Crystal & Symmetry & Case & Functional & Remark & Result \\
\hline
YbNiC2 & Amm2 & - & r²SCAN & 4f moments left out & N(E) within ~0.2 eV of E_F 0.093 states/eV per atom; maximum atom-resolved spin moment 0.000 μB \\
Nb4Te7S & P3m1 & - & LDA & doubtful: it includes the strain energy of another functional's geometry & formation enthalpy -0.52 eV/atom \\
orthorhombic UAu2Al2 (110) & Cmme, no. 67 & 4.3 Å thick film & rVV10 & not the ground state & work function 4.32 eV \\
cubic ZrCo2Al & Fm-3m, no. 225 & substitutional scandium impurity at the zirconium site, sublattice concentration 1/8 & LDA & - & N(E) within ~0.4 eV of E_F 0.693 states/eV per atom; spin polarisation near the Fermi level 13.62 %; total spin magnetic moment of the cell 4.561 μB; maximum atom-resolved spin moment 0.318 μB \\
hexagonal Ti3Ru2Sn3 (10-10) & P-62m, no. 189 & 6.3 Å thick film & r²SCAN & - & N(E) within ~0.2 eV of E_F 0.826 states/eV per atom \\
PbGeSn2Se3Te & Amm2 & - & r2SCAN+rVV10 & - & reciprocal of the direction-averaged inverse hole effective mass 0.213 m_0 \\
tetragonal Rb2CdCl2Br2 & I4/mmm, no. 139 & neutral vacant rubidium site, relative to the pure elements, supercell of 35 atoms & r2SCAN+rVV10 & - & defect formation enthalpy ΔH_f 5.62 eV \\
Cs2PdTe2 & Immm & (010) surface, 8.2 Å film & LDA & doubtful: it includes the strain energy of another functional's geometry & specific surface energy 0.36 J/m² \\
orthorhombic TiBi2 & Fddd, no. 70 & - & GGA-PBEsol & without LO-TO splitting & highest-frequency Γ mode without LO–TO splitting 234 cm-1 \\
orthorhombic LaSO (110) & Cmce, no. 64 & 10.7 Å thick film & HSE06@PBE & - & valence band maximum below the vacuum level 4.23 eV \\
SrCo2Ga2 & P4/nmm & (100) surface, 6.2 Å film & optB88-vdW & - & work function 3.25 eV \\
beta-KP2SbSe6 & - & substitutional barium impurity at the potassium site, sublattice concentration 1/4 & r2SCAN+rVV10 & doubtful: it includes the strain energy of another functional's geometry & substitutional energy -1.55 eV \\
InGa3Al2P6 & C222 & - & HSE & - & calculated largest energy gap near the Fermi level 2.293 eV; calculated occupied-unoccupied gap 2.293 eV \\
ErFe2Si2 & I4/mmm & - & HSE & - & total magnetic moment per atom 0.99 μ_B/atom \\
trigonal ZrCl & P-3m1, no. 164 & ultrathin sheet, 2 layers thick & LDA & - & N(E) within ~0.2 eV of E_F 0.563 states/eV per atom \\
tetragonal Y5RuIr4 & P4/mmm, no. 123 & - & HSE12s & doubtful & N(E) within ~0.2 eV of E_F 0.371 states/eV per atom \\